First-principles data

* Y3Pd20Ge6 (space group Fm-3m): DFT (r2SCAN) ε″ (interband, 3 eV) 12, ε″ (interband, 5 eV) 5.3
* TiPd2Au (space group Pmmn): DFT (r2SCAN) ε″ (interband, 0.5 eV) 30, ε″ (interband, 0.75 eV) 26, ε″ (interband, 1 eV) 21, ε″ (interband, 1.25 eV) 23, ε″ (interband, 1.5 eV) 32, ε″ (interband, 2 eV) 28
* SrAg2O3 (space group Pmmn): DFT (r2SCAN) ε″ (interband, 3 eV) 3.7, ε″ (interband, 5 eV) 2.4
* Hf6PtIn2 (space group P-62m): DFT (r2SCAN) ε″ (interband, 0.5 eV) 38, ε″ (interband, 0.75 eV) 32, ε″ (interband, 1 eV) 22, ε″ (interband, 1.25 eV) 19, ε″ (interband, 1.5 eV) 19, ε″ (interband, 2 eV) 19
* La2RhS (space group Cmcm): r2SCAN+rVV10 ε″ (interband, 3 eV) 9.8, ε″ (interband, 5 eV) 6.8
* SrSbSe2F (space group P4/nmm): r2SCAN+rVV10 ε″ (interband, 3 eV) 3.5, ε″ (interband, 5 eV) 2.5
* Zn3Al13 (space group Amm2): DFT (r2SCAN) ε″ (interband, 3 eV) 7.9, ε″ (interband, 5 eV) 1.4
* Y2Cu3Zn (space group Fmmm): DFT (r2SCAN) ε″ (interband, 0.5 eV) 67, ε″ (interband, 0.75 eV) 63, ε″ (interband, 1 eV) 36, ε″ (interband, 1.25 eV) 24, ε″ (interband, 1.5 eV) 18, ε″ (interband, 2 eV) 7.3
* Pt4Cu3Ga (space group P4/mmm): DFT (r2SCAN) ε″ (interband, 0.5 eV) 26, ε″ (interband, 0.75 eV) 32, ε″ (interband, 1 eV) 39, ε″ (interband, 1.25 eV) 37, ε″ (interband, 1.5 eV) 32, ε″ (interband, 2 eV) 20
* Ba2Pt3CuGe4 (space group P-4m2): DFT (r2SCAN) ε″ (interband, 3 eV) 6.7, ε″ (interband, 5 eV) 7.2
* Ca2CoRu3B4 (space group P-4m2): DFT (r2SCAN) ε″ (interband, 3 eV) 8.6, ε″ (interband, 5 eV) 7.9
* AuSn5As4 (space group I4/mmm): DFT (r2SCAN) ε″ (interband, 0.5 eV) 65, ε″ (interband, 0.75 eV) 61, ε″ (interband, 1 eV) 72, ε″ (interband, 1.25 eV) 53, ε″ (interband, 1.5 eV) 39, ε″ (interband, 2 eV) 33
* DyOs2 (space group P63/mmc): DFT (r2SCAN) ε″ (interband, 3 eV) 20, ε″ (interband, 5 eV) 11
* Ta2IrS6 (space group C2/m): r2SCAN+rVV10 ε″ (interband, 3 eV) 6.9, ε″ (interband, 5 eV) 9.1
* ZrTe4 (space group P4/mcc): r2SCAN+rVV10 ε″ (interband, 0.5 eV) 8.2, ε″ (interband, 0.75 eV) 7.1, ε″ (interband, 1 eV) 9.1, ε″ (interband, 1.25 eV) 17, ε″ (interband, 1.5 eV) 14, ε″ (interband, 2 eV) 12
* SrRhCd2 (space group Cmcm): DFT (r2SCAN) ε″ (interband, 3 eV) 8.2, ε″ (interband, 5 eV) 3.4
* TaMo2B2 (space group P4/mbm): DFT (r2SCAN) ε″ (interband, 3 eV) 19, ε″ (interband, 5 eV) 13
* La3Pt2Ge4 (space group C2/m): DFT (r2SCAN) ε″ (interband, 3 eV) 13, ε″ (interband, 5 eV) 8.7
* YPtGe (space group P-6m2): DFT (r2SCAN) ε″ (interband, 0.5 eV) 17, ε″ (interband, 0.75 eV) 17, ε″ (interband, 1 eV) 17, ε″ (interband, 1.25 eV) 13, ε″ (interband, 1.5 eV) 16, ε″ (interband, 2 eV) 17
* Y2ScGa2 (space group P4/mbm): DFT (r2SCAN) ε″ (interband, 3 eV) 8.1, ε″ (interband, 5 eV) 10
* Ca2PtCu (space group P21/m): DFT (r2SCAN) ε″ (interband, 0.5 eV) 28, ε″ (interband, 0.75 eV) 21, ε″ (interband, 1 eV) 21, ε″ (interband, 1.25 eV) 20, ε″ (interband, 1.5 eV) 18, ε″ (interband, 2 eV) 14
* Ta2Ru5Si (space group Pbam): DFT (r2SCAN) ε″ (interband, 0.5 eV) 62, ε″ (interband, 0.75 eV) 41, ε″ (interband, 1 eV) 34, ε″ (interband, 1.25 eV) 32, ε″ (interband, 1.5 eV) 26, ε″ (interband, 2 eV) 21
* YAuAl2 (space group Cmcm): DFT (r2SCAN) ε″ (interband, 3 eV) 16, ε″ (interband, 5 eV) 7.8
* Sc6PdSn2 (space group P-62m): DFT (r2SCAN) ε″ (interband, 0.5 eV) 39, ε″ (interband, 0.75 eV) 30, ε″ (interband, 1 eV) 30, ε″ (interband, 1.25 eV) 25, ε″ (interband, 1.5 eV) 17, ε″ (interband, 2 eV) 10
* Au8Zn5Ga (space group I-4): DFT (r2SCAN) ε″ (interband, 0.5 eV) 223, ε″ (interband, 0.75 eV) 117, ε″ (interband, 1 eV) 65, ε″ (interband, 1.25 eV) 39, ε″ (interband, 1.5 eV) 21, ε″ (interband, 2 eV) 9.8
* SrPdSn (space group C2/m): DFT (r2SCAN) ε″ (interband, 3 eV) 6.3, ε″ (interband, 5 eV) 6.3
* Y2PdSn (space group P21/m): DFT (r2SCAN) ε″ (interband, 3 eV) 7.4, ε″ (interband, 5 eV) 9.0
* SrMgZn (space group P4/nmm): DFT (r2SCAN) ε″ (interband, 3 eV) 6.0, ε″ (interband, 5 eV) 2.5
* YPt3Cu2 (space group P6/mmm): DFT (r2SCAN) ε″ (interband, 3 eV) 10, ε″ (interband, 5 eV) 4.0
* Ba2ScInO6 (space group Fm-3m): DFT (r2SCAN) ε″ (interband, 0.5 eV) 11, ε″ (interband, 0.75 eV) 4.4, ε″ (interband, 1 eV) 5.5, ε″ (interband, 1.25 eV) 2.1, ε″ (interband, 1.5 eV) 0.88, ε″ (interband, 2 eV) 0.32
* La2Cu2AsO2Te (space group P4mm): DFT (r2SCAN) ε″ (interband, 3 eV) 3.9, ε″ (interband, 5 eV) 6.0
* Y3Pd2Ag (space group P4/mmm): DFT (r2SCAN) ε″ (interband, 3 eV) 5.0, ε″ (interband, 5 eV) 9.8